{"compound": "SiH3(NEt2) adsorbed on bare W(110)", "system": "coverage 0.88 per nm², intact", "method": "rev-vdW-DF2", "length of the shortest adsorbate-to-surface Si-W bond [Å]": 2.55}